compound	symmetry	case	theory	remark	surface energy [J/m²]
CaF2-type CoSi2(111) surface	-	9.2 Å film	MACE-MPA-0 (machine-learned potential)	-	1.50
TiReSi	P-62m	(10-10) surface, 7.9 Å film	r²SCAN	doubtful: it includes the strain energy of another functional's geometry	2.92
In3P2As(11-20) surface	P3m1	4.3 Å film	r2SCAN+D3(BJ)	doubtful: it includes the strain energy of another functional's geometry	0.65
ScLa3(100) surface	Imm2	9.0 Å film	r²SCAN	doubtful: it includes the strain energy of another functional's geometry	0.82
wurtzite InN	P63mc	(10-10) surface, 12.4 Å film	MACE-MPA-0 (machine-learned potential)	-	1.25
monoclinic Ga2O3(100) surface	-	6.0 Å film	SevenNet-l3i5+D3(BJ) (machine-learned potential)	-	0.68
GaBP2	R3m	(11-20) surface, 5.2 Å film	LDA	-	0.92
SrTe2(001) surface	Pa-3	15.9 Å film	PBE	-	0.22
TiCdCu2S4(100) surface	I-42m	10.9 Å film	PBEsol	-	0.76
SnPb4S2Se3(11-20) surface	R-3m	4.3 Å film	PBE	-	0.16
ordered In0.2Ga0.8As(100) surface	I-4	4.6 Å film	LDA	doubtful: it includes the strain energy of another functional's geometry	1.16
hexagonal WN(11-20) surface	P-6m2	7.2 Å film	PBE	-	1.77
NiPd2IrGe2(001) surface	P-4m2	19.3 Å film	PBEsol	doubtful: it includes the strain energy of another functional's geometry	1.40
SnS2	Fd-3m	(001) surface, 5.2 Å film	PBE	doubtful: it includes the strain energy of another functional's geometry	0.28
ZnSiBi2(11-20) surface	R3m	4.5 Å film	PET-MAD-S 1.6 (machine-learned potential)	-	0.37
MnP-type PtGe(001) surface	Pnma	9.1 Å film	LDA	-	1.49
ordered Hg0.25Mg0.75S0.5Te0.5(11-20) surface	P3m1	8.6 Å film	WC	doubtful: it includes the strain energy of another functional's geometry	0.31
C40 VSi2(0001) surface	P6_422	10.6 Å film	r²SCAN	doubtful: it includes the strain energy of another functional's geometry	2.10
Bi2O2Se(101) surface	I4/mmm	11.1 Å film	revPBE	doubtful: it includes the strain energy of another functional's geometry	0.21
TlAlSSe	R3m	(11-20) surface, 5.5 Å film	LDA	-	0.43
ordered Zr0.5Ti0.5GeSi(100) surface	C2	4.4 Å film	PBEsol	-	1.49
ordered Ga0.2Al0.8Sb(11-20) surface	R3m	4.3 Å film	PBE+D3(BJ)	doubtful: it includes the strain energy of another functional's geometry	0.63
AlPO4(001) surface	P2_1	9.0 Å film	WC	doubtful: it includes the strain energy of another functional's geometry	0.90
BiNa3(110) surface	Fm-3m	16.1 Å film	PBEsol	-	0.36